First-principles data

Task: estimate the LAK on r2SCAN geometries result for a Zn atom (bonded to 4 O; 3.58 Å from the defect) at interstitial H (charge +1; as a hydroxyl; nearest metals Zn at 2.3 Å, Ga at 2.4 Å, Zn at 2.8 Å, In at 3.0 Å and Ga at 3.1 Å) in amorphous InGaZnO4 (remark: such values missed their lab check; a learned potential made the glass; the structure isn't a minimum in HSE06; includes a lasting rearrangement of the glass).
Answer: electric quadrupole interaction constant C_Q(⁶⁷Zn) 24.7 MHz